Simulation summary

1. tetragonal YScN2 (P4/nmm, #129): SCAN calculated band gap E_g 0.46 eV
2. trigonal RbTlSnF6(11-20) surface (P3m1, #156), film thickness 6.2 Å: HSE06 calculated band gap E_g 6.13 eV